HCN* → CH* + N* on θ-CuAl$_2$(101) (Al/Cu-terminated) by optB88-vdW//rev-vdW-DF2 (remark: the same calculation in rev-vdW-DF2 missed its lab check; the surface itself rearranges) => activation barrier from the adsorbed reactant 0.87 eV, energy of the transition state relative to the gas-phase reactant -0.64 eV
V_P near the interface of HfO$_2$ with the In-terminated (001) face of InP, 4.9 Å into the InP from interface 2, the lower cation-terminated (001) face of InP against HfO2, at a site bonded to 4 In by TASK (remark: one site in one model; the same calculation in HSE06 missed its lab check) => effective correlation energy U (charge 0) -0.32 eV, effective correlation energy U (charge -1) 1.18 eV
hydrogenated amorphous silicon carbide (SiC:H) with 42% H (modelled as Si40C44H60), reaction Si-CH3 + H2S → Si-SH + CH4 of one molecule with one Si-CH3 bond, at one 1.88 Å bond picked as typical, with the attacked Si bonded to 4 C, and the leaving C to 3 H and 1 Si at angles of 106°, 108° and 120° to the bond, at the transition state by r2SCAN+rVV10 (remark: the glass is a bond-switching model) => imaginary wavenumber with the rest of the glass held still 104 cm-1, distance from the attacked Si to the leaving C 2.59 Å, distance from the attacked Si to the molecule's S 3.64 Å, distance from the molecule's S to the transferred H 2.33 Å, distance from the leaving C to the transferred H 1.14 Å
I adsorbed on clean Nb(110), coverage 13.0 nm⁻², simulation cell with a 0.92 nm² cross-section parallel to the surface by r2SCAN+rVV10 (remark: a rebuilt layer, which a real surface needn't reach) => mean Bader charge before the modification (lifted surface Nb bonded to 5 I of the added atoms) -0.10 e, mean Bader charge after the modification (lifted surface Nb bonded to 5 I of the added atoms) 0.96 e, mean length of the intact back bonds to Nb before the modification (lifted surface Nb bonded to 5 I of the added atoms) 2.846 Å, mean length of the intact back bonds to Nb after the modification (lifted surface Nb bonded to 5 I of the added atoms) 3.065 Å
gaseous Zn(SMe)2, name: bis(methanethiolato)zinc by G0W0@ωB97X-D3(BJ)//ωB97X-D3(BJ) (remark: not checked against measurements) => binding energy of occupied level 2 (counted from the highest, with levels of like energy grouped) 9.8 eV, binding energy of occupied level 3 (counted from the highest, with levels of like energy grouped) 11.0 eV, binding energy of occupied level 4 (counted from the highest, with levels of like energy grouped) 12.6 eV, binding energy of occupied level 5 (counted from the highest, with levels of like energy grouped) 12.8 eV, binding energy of occupied level 6 (counted from the highest, with levels of like energy grouped) 15.0 eV, binding energy of occupied level 7 (counted from the highest, with levels of like energy grouped) 15.1 eV
gaseous Cr(CO)4(PMe3), name: tetracarbonyl(trimethylphosphine)chromium by binary-encounter-Bethe (BEB) theory on Hartree-Fock orbitals with an ωB97M-V threshold (remark: not checked against measurements; its ionization threshold is unsure) => total electron-impact ionization cross section at 50 eV 22.8 Å², total electron-impact ionization cross section at 70 eV 25.1 Å², total electron-impact ionization cross section at 100 eV 25.4 Å², total electron-impact ionization cross section at 200 eV 21.3 Å², total electron-impact ionization cross section at 500 eV 13.1 Å², total electron-impact ionization cross section at 1000 eV 8.08 Å²
amorphous Al$_3$O$_3$N network, one triplet O2 molecule, at one cell's bottleneck, in a ring of 5 Al and 5 O atoms, centred 1.22 Å from the nearest atom of the undisturbed glass, closest contact O to O 1.98 Å by transition-state theory on r2SCAN+rVV10 (remark: not checked against measurements; a learned potential made the glass; bonds of the glass change; the search can miss sites where the gas takes an electron or reacts; for the intact gas, which may also react with the glass; the gas is partly an ion, which semilocal DFT favours; some of the gas's spin passes to the glass; a lower path may be missing; uncertain by an order of magnitude or more; a real film may be far more permeable) => log10 of the permeability in mol/(m s Pa) (that cell's, dilute gas, 25 °C) -104.4, log10 of the permeability in mol/(m s Pa) (that cell's, dilute gas, 200 °C) -71.8, log10 of the permeability in mol/(m s Pa) (that cell's, dilute gas, 400 °C) -55.2
cleavage of the Si–O bond by HF in water for the SiF$_3$-OSi(OH)$_3$ cluster model of SiO$_2$, explicit solvation by 4 further H2O, 1 mol dm⁻³ etchant, by an associative mechanism by ωB97M-V/SMD//B3LYP-D4 (remark: this method missed its lab check) => electronic energy of the third intermediate relative to the separated reactants (adduct) -91.8 kJ/mol, electronic energy of the fourth transition state relative to the separated reactants (Si-O breaks) -64.0 kJ/mol, electronic energy of the product complex relative to the separated reactants -75.9 kJ/mol
substitutional In on the S site in freestanding 1T-SnS$_2$ monolayer by r2SCAN+rVV10 + spin-orbit coupling (remark: the same atoms are lower as another defect; such values missed their lab check) => transition level above valence band (+1/0) 1.38 eV, transition level below conduction band (+1/0) 0.57 eV, transition level relative to the vacuum level (+1/0) -5.73 eV, transition level above valence band (0/-1) 1.87 eV, transition level below conduction band (0/-1) 0.09 eV, transition level relative to the vacuum level (0/-1) -5.24 eV
beta-Si3N4 (P63/m), B on Si's site next to C on Si's site, net spin 1 μB at charge -2 and 0 μB at charge -3 by HISS (remark: the pair isn't bound at some charges; one vibration describes it poorly; from an extrapolated curve; such barriers missed their lab check, and real ones can be far lower) => classical capture barrier from the configuration-coordinate curves (hole capture at charge -3) 2.10 eV
bare AlN(10-10), Cl atom (bonded to Al of the surface) of reacted Cl2 (split into Cl (on Al) and Cl (on N)), coverage 1.08 per nm² by HSE06 ΔSCF on r2SCAN+rVV10 geometries (remark: its lab check passed, but had no case like this; other products may be lower) => core-level Cl 2p3/2 binding energy (from the vacuum level of the adsorbate-free surface, calibrated to one measured line) 203.44 eV
In-Ga-Zn oxide (amorphous, 2:1:1 metal atomic ratio), O atom (bonded to 2 In and 2 Zn; 2.49 Å from the defect) at an O vacancy with one H 2.6 Å away (charge -1; as H on metal; the missing O was bonded to 2 In and 2 Zn; the metals nearest to the vacant site are Zn at 1.6 Å, In at 1.9 Å, In at 2.1 Å, Zn at 2.5 Å and Zn at 3.5 Å) by r²SCAN (remark: such values missed their lab check; a learned potential made the glass; metals trap two of the electrons, and in HSE06 such forms are almost never as stable as charge +1) => quadrupole coupling C_Q of ¹⁷O 2.46 MHz, field-gradient asymmetry η 0.76
Si$_{0.5}$Ge$_{0.5}$(100) with OH at each dimer's Si site and H at its Ge site, arranged on alternate sides of the dimer row, band of the antisymmetric N-C stretch of CH3 bonded to N (3 modes per cell) at the reacting site after the step O-H* + Hf(NMe2)4 → O-Hf(NMe2)3* + HNMe2, cell covering 1.2 square nanometres by GGA-PBEsol (remark: not checked against measurements; one random arrangement of the alloy; the product may have lower forms) => infrared intensity (per cell, field normal to the surface) 32 km/mol
clean Ru(0001), band of the skeletal bend at CH bonded to two C, Pt and Ru (mixed with the bend of CH bonded to two C, Pt and Ru; the higher in wavenumber of 2 such; one mode per cell) at the reacting site after the step Pt(MeCp)Me3 → C9H15Pt* + H* (Pt(MeCp)Me3 dissociates at a C-H bond of the ring's methyl), cell covering 1.0 square nanometres by r2SCAN+rVV10 (remark: the product may have lower forms) => share of the named motion in the band 21 %
C_2O≡Si• center near the SiO$_2$/3C-SiC(001) interface, 0.8 Å into the 3C-SiC from interface 1, total charge 0, reaction: Si• + H2 → Si-H + H by r²SCAN (remark: one path at one site in one model; the products have a lower arrangement; the same calculation in HSE06 missed its lab check) => reverse barrier 0.04 eV
the aqueous cleavage of the Ta-O bond of TaO(OH)2-OTaO(OH)2 (a cluster model of Ta2O5) by F⁻, 3 further explicit waters, etchant at 1 mol/L, a path on which the metal first binds the new group by ωB97M-V/SMD//B3LYP-D4 (remark: this method missed its lab check; the metal has fewer neighbors than in many solids, so may react far more easily than its film; the metal may hold too few waters; ωB97M-V's barriers on metals are below measured ones; forms with a further bridge, which can be much lower, were left out) => zero-point part of the Gibbs energy barrier at 25 °C 1.6 kJ/mol, thermal enthalpy part of the Gibbs energy barrier at 25 °C -1.9 kJ/mol, entropic (-TΔS) part of the Gibbs energy barrier at 25 °C 2.7 kJ/mol
indium zinc oxide (amorphous, 1 In per 2 Zn), O atom (bonded to 2 In and 3 Zn at 2.08 to 2.29 Å), no defects, quench #7 by LAK on r2SCAN geometries (remark: such values missed their lab check; a learned potential made the glass) => quadrupole coupling C_Q of ¹⁷O -2.51 MHz
zinc-blende-type GaN alloyed with Be and Ge at cation fractions of 4.17% and 4.17%, respectively, stress-free, Ga$_{44}$Be$_2$Ge$_2$N$_{48}$ SQS supercell, one configuration by DFT-LDA (remark: not checked against measurements) => energy relative to the wurtzite phase 16.1 meV per formula unit
a-HfO$_2$ with each replaced O exchanged for 2 Cl, 5.0 per nm², starting from the bare surface, recoil ejection of HfCl4 from the surface, HfCl$_4$ with its bridging ligands kicked collectively along the outward normal, 1 Hf–O + 1 Hf–Cl + 1 Cl–Hf bonds to the surface, Hf depth 1.94 Å below the top atom, cell area 1.19 nm², 0 K by HSE06 on r2SCAN geometries (remark: not checked against measurements; a learned potential made the glass) => frozen-atom removal energy (to take neutral HfCl4 far away with every atom frozen) 3.54 eV
atomic N on the Al-terminated γ-TiAl(110) surface, indices of the four-atom cell, the most weakly bound atom of an adsorbed layer of 4.4 N atoms/nm² (3 per cell), with the others left on the surface, most stable site by rev-vdW-DF2 => height of N above the clean surface's top atoms 0.63 Å, distance from N to the nearest Al 1.83 Å, distance from N to the nearest Ti 1.89 Å, distance from N to the nearest other N of the layer 3.15 Å, Bader charge of N -1.96 e
hydroxylated β-Ga$_2$O$_3$(010) with a terminal-OH coverage of 5.8 per nm² and a bridging-OH coverage of 5.8 per nm², reaction O-H* + Ta(NMe2)5 → O-Ta(NMe2)4* + HNMe2 (first ligand exchange), cell cross-section 1.37 nm² parallel to the surface by HSE06-D3(BJ)//r2SCAN+rVV10 (remark: not checked against measurements) => adsorption energy before reaction (negative if bound) -1.10 eV, reaction energy (from the separated reactants to the separated products, at the best site found) -1.56 eV
gaseous WF5(NiPr2)⁻, doublet, anion of: (diisopropylamido)pentafluorotungsten by ωB97X-D3(BJ) => highest Hirshfeld spin population on one F atom 0.05, Hirshfeld spin population on the diisopropylamido ligand 0.03
the reaction Ir(CH2CHCHCH2)(Cp)* → Ir(cyclo[CCHCHCHCH])(CH2CHCHCH2)* + H* on Ir(111) precovered with 7.4 O per nm², 1.61 nm² cell by harmonic transition-state theory on optB88-vdW//rev-vdW-DF2 (remark: the same calculation in rev-vdW-DF2 missed its lab check on clean surfaces' barriers; any barrier to entering the layer is left out; may be too fast, as any rise to the separated fragments isn't counted) => log10 of the reaction probability per collision from the gas (300 °C, if the layer doesn't block it) 0.0
alpha-Sb$_2$Te$_3$, Be-on-Sb substitution (Be$_\text{Sb}$) by DD-RSH-CAM + a hydrogenic model with r2SCAN's band mass (remark: an unsure finite-size correction; spin-orbit coupling matters here, and is left out; this method missed its lab check) => transition level above valence band (0/-1) 0.00 eV, transition level below conduction band (0/-1) 0.28 eV
freestanding HfO$_2$ membrane with (101) faces and 6 cation layers, derived from the tetragonal P42/nmc polymorph, indexed on a 3.6 × 3.6 × 5.2 Å cell, with 2 H2O taken up on each face, doped with 2 La for Hf and 1 O vacancy per 45 Å² cell, dopants in the outermost cation layer at the face with the lower vacuum level before doping by one-shot HSE06 on r2SCAN+rVV10 orbitals and geometries (remark: the same calculation in r2SCAN+rVV10 missed its lab check; includes the doped film's leaving its phase; includes a lasting rearrangement of the host; the doped film is only metastable with the dopants in the middle) => segregation energy from the film's middle (negative if favorable) -0.582 eV per La
H-containing Si vacancy near the interface of Si$_3$N$_4$ on (001) Si, in the silicon, 3.8 Å away from interface 1 by HISS (remark: one site in one model; the passivant doesn't stay bonded at the defect; includes a wider rearrangement of the stack; the same calculation in HSE06 missed its lab check) => transition level above valence band of Si (+1/0) 0.83 eV
reduced-density amorphous InGaZnO$_4$ (ρ = 4.75 g cm⁻³), O atom (neighbours Zn at 1.84 Å (which has 3 O), Zn at 1.91 Å (4 O), In at 2.02 Å (4 O)), defect-free quenched model 6 in its rearranged, lower-energy state, convolved with a 1 eV broadening function, energy axis calibrated on the observed ZnO peak by r2SCAN with a full core hole (remark: such values missed their lab check; a learned potential made the glass) => onset of the O K-edge absorption (where the cross-section reaches 0.25 Mb) 531.94 eV, centroid of the O K-edge absorption (over 528 to 548 eV) 538.48 eV, peak energy of the O K-edge absorption (1st of 3 peaks) 534.5 eV, peak energy of the O K-edge absorption (2nd of 3 peaks) 537.4 eV, peak energy of the O K-edge absorption (3rd of 3 peaks) 543.7 eV
reaction of Ti(OH)$_2$I$_2$ with H$_2$O to form Ti(OH)$_3$I and HI in the gas phase by PW6B95-D3(BJ)//ωB97X-D3(BJ) (remark: the same calculation in ωB97M-V missed its lab check on transition metals' reaction enthalpies) => reaction enthalpy at 298 K 12.6 kJ/mol
B1 MgO, Ga-on-Mg substitution paired with a B-on-Mg substitution (Ga$_\text{Mg}$–B$_\text{Mg}$), charge +2, Cs symmetry, local vibrational mode: the 3rd highest of 4, mostly of atoms other than the defect's B by HSE06 at r2SCAN's lattice (remark: its lab check passed, but had no case like this) => harmonic wavenumber 879 cm-1
otherwise clean GaP(110), reaction Ga(CH3)2* → GaCH3* + CH3* (decomposition of an adsorbed fragment; the group's CH3 moves to a surface Ga atom that is bonded to its site, and its Ga atom bonds to a surface Ga atom that is bonded to its site) at two bonded surface atoms (Ga-CH3 and P-Ga(CH3)2), 1.25 nm² cell by r2SCAN+rVV10 (remark: not checked against measurements) => reaction energy 0.17 eV
bare Co(0001), surface Co atom (bonded to 9 Co, and to Si of the adsorbate; 0.1 Å below the adsorbate-free surface's top heavy atom; one of 3 alike) beside reacted SiBr4 (split into BrSi (on Co) and 3 × Br (on Co)), coverage 1.19 per nm² by PBEsol ΔSCF on r2SCAN+rVV10 geometries (remark: its lab check passed, but had no case like this; its calibration, in a metal, may not carry over; other products may be lower; about the mean of a spin-split line) => core-level Co 2p3/2 binding energy (from the Fermi level, calibrated to one measured line) 778.30 eV
Si-O acid hydrolysis of Si(OH)$_3$-OH by H$_3$O⁺(aq), explicit solvation by 2 further H2O, 1 mol dm⁻³ etchant, by an associative mechanism by r2SCAN-D4/SMD//B3LYP-D4 (remark: this method missed its lab check; probably too high, as the hydronium must stay beside the bond) => Gibbs energy barrier at 25 °C (largest rise from the reactants or any minimum reached first) 55.5 kJ/mol, log10 of the Eyring rate per bond in s⁻¹ (25 °C, 1 mol/L of etchant) 3.1